Calculated properties

According to ωB97X-D3(BJ), gaseous Au(OH)⁻ (doublet, anion of: hydroxogold) has an E_ZPE of 0.309 eV.

According to PBE0-D3(BJ)/SMD//B3LYP-D4, the cleavage of the Hf-O bond in Hf(OH)3-OSi(OH)3 (a model cluster for Hf silicate) by aqueous H3PO4 (3 additional explicit water molecules, 1 M etchant, pathway in which the metal first binds the incoming group) (remark: this method missed its lab check; the change with temperature is unreliable; the metal has fewer neighbors than in many solids, so may react far more easily than its film; the metal may hold too few waters; ωB97M-V's barriers on metals are below measured ones; forms with a further bridge, which can be much lower, were left out) has a log₁₀(k_TST/s⁻¹) per bond (80 °C, [etchant] = 1 M) of 4.0 and a log₁₀(k_TST/s⁻¹) per bond (160 °C, [etchant] = 1 M) of 5.5.

At the r2SCAN+rVV10 level, acetylacetone (enol) adsorbed on pristine Cu(111) (A = 0.88 nm² per cell) shows a d(O_ads–Cu_surf), shortest of 2.33 angstrom and a net charge of the adsorbed molecule by Bader charge analysis of -0.06 e.

According to transition-state theory on r2SCAN+rVV10 (no better than guessing on published processes), the initial uptake of bis(cyclopentadienyl)cobalt after the inhibitor aniline (100 Pa; a full layer wherever it stays) on bare Cu(111) as against amorphous SiO2 with 4.1 × 10¹⁴ OH/cm² (precursor gas at 10 Pa) (remark: this method missed its lab check on sticking probabilities; first steps on ideal surfaces, not a film's selectivity; one patch of a glass that a learned potential made; the slab has a lower form; this approach missed its lab check on selectivity; uptake on Cu(111) is rough) has a log10 of the uptake rate ratio of Cu(111) to SiO2 at 150 °C of -28.6, a log10 of the uptake rate ratio of Cu(111) to SiO2 at 250 °C of -23.6 and a log10 of the uptake rate ratio of Cu(111) to SiO2 at 350 °C of 1.2.

According to r²SCAN, an O atom (bonded to 1 In, 1 Ga and 1 Zn; 3.07 Å from the defect) at an O vacancy holding one H (charge +1; as H on metal; the missing O was bonded to 3 In; nearest metals In at 2.1 Å, In at 2.1 Å, In at 2.2 Å, Zn at 2.9 Å and Ga at 3.4 Å) in amorphous InGaZnO4 (cooled at 3 K/ps) (remark: such values missed their lab check; a learned potential made the glass) has a ¹⁷O quadrupole coupling constant (C_Q) of 4.66 MHz and an EFG asymmetry parameter η of 0.46.

At the r2SCAN with semicore states level, an O atom (bonded to 2 Ga and 2 Zn at 1.86 to 2.33 Å) in amorphous Ga-Zn mixed oxide with a molar Ga-to-Zn ratio of 2:1 (quenched, defect-free, sample ID 1) (remark: such values missed their lab check; a learned potential made the glass) shows a ¹⁷O quadrupole coupling constant (C_Q) of -3.96 MHz.

At the scalar-relativistic ωB97M-V level, an isolated neutral Li–Ba atom pair (lowest-lying state found, measured from the free-atom dissociation limit) (remark: not checked against measurements) shows an interatomic potential energy U(r) at r = 0.1 Å of 11098.4 eV, an interatomic potential energy U(r) at r = 0.125 Å of 7683.5 eV, an interatomic potential energy U(r) at r = 0.15 Å of 5623.6 eV, an interatomic potential energy U(r) at r = 0.2 Å of 3320.0 eV, an interatomic potential energy U(r) at r = 0.25 Å of 2093.9 eV and an interatomic potential energy U(r) at r = 0.3 Å of 1389.3 eV.

At the r²SCAN level, a free-standing 0.48 nm diameter [110] nanowire of RuSi [Pm-3m] (6 atoms per repeat, as Ru3Si3) shows a broken-bond fraction of the ideal bulk-truncated structure (bulk bonds ≤ 3.03 Å) of 57 % and a ratio of undercoordinated to total atoms N_uc/N_tot for the ideal bulk truncation of 100 %.

At the rev-vdW-DF2 level, the ligand dissociation step AlH(Me-amd)(ad) → AlH(ad) + Me-amd(ad) on rhodium (111) (Me-amd: N,N'-dimethylacetamidinate) (remark: DFT didn't follow the whole path) shows an Al-N separation at the saddle point for the dissociating bond of 2.00 angstrom, an absolute value of the transition-state imaginary frequency, frozen slab of 139 cm^-1, a net charge on the adsorbate at the saddle point (Bader partitioning) of 0.80 e and a ZPE correction to E_a,fwd of -0.01 eV.

At the PBEsol on r2SCAN geometries level, silver diffusion via vacancies in Ti2N [P42/mnm] (replacing titanium, with a titanium-site vacancy as its partner) (remark: the same calculation in r2SCAN missed its lab check) shows a diffusion activation energy at constant vacancy concentration of 1.73 eV.

At the HSE06 on r2SCAN geometries level, a Ga atom (with a share of the trapped electrons; neighbours O at 1.87, 1.92 and 2.12 Å; nearest metal In at 2.72 Å; 1.56 Å from the defect) at an O vacancy holding one H (charge -1; as H on metal; the missing O was bonded to 3 In and 1 Ga; nearest metals Ga at 1.6 Å, In at 2.2 Å, In at 2.4 Å, In at 2.5 Å and Ga at 3.4 Å) in non-crystalline In–Ga–Zn oxide with [In]:[Ga]:[Zn] = 2:1:2 (remark: such values missed their lab check; a learned potential made the glass; it may ionize in a larger cell; metals trap two of the electrons, and in HSE06 such forms are almost never as stable as charge +1; includes a lasting rearrangement of the glass) shows a ⁷¹Ga quadrupolar coupling constant C_Q of 29.7 MHz and an EFG asymmetry parameter η of 0.83.

According to r²SCAN, glide on (111) with slip vector 1/2[1-10] in InSb [F-43m] (shuffle-set slip) (remark: not checked against measurements) has an unstable stacking-fault energy, relaxed only along the normal of 739 mJ/m², a normalised shear displacement at the peak of the γ-line, out-of-plane relaxation only of 0.5 and a peak restoring shear stress from the GSFE curve, normal-only relaxation of 5.44 GPa.